Computed values

product complex for the gas-phase ligand-exchange reaction PtF₆ + SiH₂Cl₂ → PtHF₅ + SiHCl₂F, triplet | ωB97X-D3(BJ) | Pt-F distance (bond that the reaction breaks): 3.21 Å | Pt-F Mayer bond order (bond that the reaction breaks): 0.02 | Si-H distance (bond that the reaction breaks): 3.19 Å | Si-H Mayer bond order (bond that the reaction breaks): 0.00 | Pt-H distance (bond that the reaction forms): 1.50 Å | Pt-H Mayer bond order (bond that the reaction forms): 0.88